Computed values

crystal	space group	case	method	remark	computed lowest direct bandgap [eV]
orthorhombic ZrSnS$_2$Se$_2$	Pmn2$_1$	2D sheet, 3 ML	DFT-LDA	doubtful: the gap is so narrow that the bands may be crossed or inverted	0.616
orthorhombic MgCd$_2$Hg$_2$Te$_5$(010)	Imm2	9.2 Å thick film	HISS	-	2.107